Calculations on the point defect Zr_V in Ti2V2GeSi in P4mm (substituted fraction x = 1/8) with rev-vdW-DF2 (remark: doubtful: it includes the strain energy of another functional's geometry) yield a substitution energy of 0.8 eV.
With HSE06, we obtain for the point defect Br_B in AlB2-type MoB2 (substituted fraction x = 1/16) a substitution energy of 6.3 eV.
With PET-OMat-S (machine-learned potential), we obtain for the point defect Ga_Au (12-fold site) in CaAu6Ge2 in P4/mmm (substituted fraction x = 1/24) a substitution energy of -0.3 eV.
With PET-OMAD-S (machine-learned potential), we obtain for the point defect Zn_Pd in MgPtPd2 in P4/mmm (substituted fraction x = 1/16) a substitution energy of -0.7 eV.
With MS1, we obtain for I substituting for Te (next to 6 Pb) in Pb3SnSe2Te2 in R3m (1 in 8) (remark: doubtful: it includes the strain energy of another functional's geometry) a substitution energy of 0.3 eV.
Calculations on vanadium on the Ni site in L12 MnNi3 (substituted fraction x = 1/24) with r2SCAN (remark: doubtful) yield a substitution energy of 0.1 eV.
With PBEsol, we obtain for N substituting for P in InGa3P2As2 in P-4m2 (1 in 8) a substitution energy of 1.2 eV.
With HSE06, we obtain for the point defect Te_As (site 3 of 3) in Ga2AlAs3 in Cc (substituted fraction x = 1/24) (remark: doubtful: it includes the strain energy of another functional's geometry) a substitution energy of 1.4 eV.
Calculations on the point defect Al_Ge in Sc8Ge3BiTe4 in R-3m (substituted fraction x = 1/6) with r2SCAN yield a substitution energy of 2.2 eV.
With WC, we obtain for Cd substituting for Ga (site 1 of 2) in ScInGaN3 in C2/m (1 in 4) (remark: doubtful: it includes the strain energy of another functional's geometry) a substitution energy of 2.3 eV.
Calculations on Sr substituting for Bi (site 2 of 2) in GeBi4Te7 in P-3m1 (1 in 16) with MACE-MPA-0 (machine-learned potential) (remark: doubtful: it includes the strain energy of another functional's geometry) yield a substitution energy of -2.3 eV.
With WC, we obtain for O substituting for S (6-fold site) in BaHfS3 in Cmmm (1 in 18) (remark: doubtful: it includes the strain energy of another functional's geometry) a substitution energy of -2.6 eV.